Calculated properties

## rhombohedral Co$_3$Al$_2$Se$_6$ in R3
r2SCAN results
largest on-site spin moment: 2.482 μ_B